Computed values

DFT-r2SCAN run on A-lanthanum sesquioxide, O_i–O_i pair, q = -2, O site (6 × La, 2.73 Å) (remark: such values missed their lab check, which had only other elements) finished: initial-state La 3d core-level shift ΔE_B with respect to the perfect crystal for the atom at 4.2 Å from the defect centre = -0.41 eV, initial-state La 3d core-level shift ΔE_B with respect to the perfect crystal for the atom at 4.3 Å from the defect centre = -0.22 eV, initial-state La 3d core-level shift ΔE_B with respect to the perfect crystal for the atom at 4.7 Å from the defect centre = -0.40 eV, initial-state La 3d core-level shift ΔE_B with respect to the perfect crystal for the atom at 4.9 Å from the defect centre = -0.13 eV, initial-state La 3d core-level shift ΔE_B with respect to the perfect crystal for the atom at 6.1 Å from the defect centre = -0.41 eV, initial-state La 3d core-level shift ΔE_B with respect to the perfect crystal for the atom at 6.9 Å from the defect centre = -0.37 eV